(10-11) Zr₂Al₄C₅ surface [R-3m], outermost layer C, subsurface Zr and Al by DFT-r2SCAN => half the trace of the surface stress tensor (tensile positive) -0.4 N/m
CdSc₂Se₄ [Fd-3m], Scᵢ center, growth conditions giving the lowest defect formation energy by r2SCAN+rVV10 with HSE06 band edges (remark: further charges may be stable) => defect formation energy ΔH_D,q (q = +3, E_F = E_V) -1.51 eV, defect formation energy ΔH_D,q (q = +2, E_F = E_V) -0.49 eV, defect formation energy ΔH_D,q (q = +1, E_F = E_V) 0.64 eV, defect formation energy ΔH_D,q (q = 0, E_F = E_V) 1.99 eV
(100) Co₅Ni₂ surface [C2/m], outermost layer a half-occupied layer of Co, subsurface Ni, Co and Co by DFT-r2SCAN => half the trace of the surface stress tensor (tensile positive) 2.1 N/m
GaN, Li_Ga–Li_Ga pair by DFT-r2SCAN (remark: the host may rearrange around Li_Ga–Li_Ga(0); the host may rearrange around Li_Ga–Li_Ga(-1)) => (0/−) CTL above the VBM 0.71 eV
Bi₂Mg₄O₉ [P-3c1], V_O center, 12g site (0.03, 0.37, 0.92), chemical potentials set by the decomposition products by r2SCAN with HSE06 band edges (remark: further charges may be stable) => defect formation energy ΔH_D,q (q = +2, E_F = E_V) -1.20 eV, defect formation energy ΔH_D,q (q = +1, E_F = E_V) -0.03 eV, defect formation energy ΔH_D,q (q = 0, E_F = E_V) 1.72 eV
(100) Zn₃Sn₂O₇ surface [Cmc2₁], outermost layer ZnO, subsurface O, from the bulk band edges by DFT-HSE06 => EA 4.46 eV
(111) antiperovskite Sr₃PbO surface [Pm-3m], outermost layer a half-occupied layer of O, subsurface Sr₃Pb by r2SCAN+rVV10 => half the trace of the surface stress tensor (tensile positive) -0.4 N/m
CrMoO4 [Cmm2], (111) surface, ending in half a plane of Cr over O and MoO, from the bulk band edges by DFT-r2SCAN => EA 5.61 eV
FeSi₄As₄ [P1], S_As center, 1a (0.16, 0.02, 0.31) by r2SCAN with HSE06 band edges => (+/0) CTL above the VBM 1.71 eV, (+/0) CTL below the CBM 0.03 eV
Ca4AsPO [I4mm], Nd on Ca's site, site 2a at 0 0 0.35, in the growth that favours it most by r2SCAN with HSE06 band edges => defect formation energy ΔH_D,q (q = +1, E_F = E_V) -1.14 eV, defect formation energy ΔH_D,q (q = 0, E_F = E_V) 0.81 eV, defect formation energy ΔH_D,q (q = -1, E_F = E_V) 3.08 eV
(001) δ-WO₃ surface, outermost layer O, subsurface WO₂, from the bulk band edges by DFT-r2SCAN => EA 6.17 eV; vs measured: WO3 (P21/c): electron affinity = 6.4 eV
CuAlTe1.5Se0.5 [I-42d], random alloy by r2SCAN+rVV10 => formation enthalpy -0.47 eV per atom